Crystal & Space group & System & Theory & Mean NN distance [Å] & Distance between the top and bottom atomic planes of the slab [Å] & Separation of the closest pair of atoms [Å] \\
\hline
ordered Ta$_{0.5}$Nb$_{0.5}$C & P-6m2 & (11-20) face, slab thickness = 5.5 Å & GGA-PBEsol & 2.074 & 4.122 & 2.029 \\
BeNi$_{3}$Al$_{2}$ & Cmmm & (010) face, slab thickness = 12.0 Å & GGA-PBE & 2.351 & 10.19 & 2.240 \\